First-principles data

[PBE] Co (Fm-3m), (111) surface, 8.0 Å film: work function φ = 3.82 eV; vs expt.: Co (fcc, Fm-3m): work function 5 eV
[PBEsol] Al₇AsSb₆ (R3m), aluminum-site zinc (site 1 of 7), 14.3% Zn: calculated ε(lowest unoccupied) − ε(highest occupied) = 0.000 eV